## m-ZrO2 (001) slab in vacuum (P21/c, 6 cation layers), unpassivated slab, 2×1 in-plane supercell, 1 Ge in place of Zr per 54 Å², dopants in the outermost cation plane
r2SCAN+rVV10 results
remark: not checked against measurements
mean effective coordination number (ECoN) of Ge: 3.9
average Ge–ligand distance in the first coordination shell: 1.756 Å
mean Bader charge qB of germanium: 2.44 e
average change in bond vectors far from the dopants: 0.02 Å